Computed values

Cu2ZnSiTe4 (I-4) by r2SCAN → formation enthalpy -0.23 eV per atom
ScW2N4 (P-3m1), (0001) surface by r2SCAN → γ_surf 0.05 J m-2